First-principles data

Compound; Symmetry; Functional; Result
Zr6C2O; Pnnm; r²SCAN; "states at the Fermi level per eV per atom of its element (Zr 4d) 0.82; states at the Fermi level per eV per atom of its element (C 2p) 0.18; states at the Fermi level per eV per atom of its element (O 2p) 0.080"
Ca5LaS6; C2/m; r²SCAN; "states at the Fermi level per eV per atom of its element (Ca 3d) 0.27; states at the Fermi level per eV per atom of its element (La 5d) 0.76; states at the Fermi level per eV per atom of its element (La 4f) 0.077; states at the Fermi level per eV per atom of its element (S 3p) 0.022"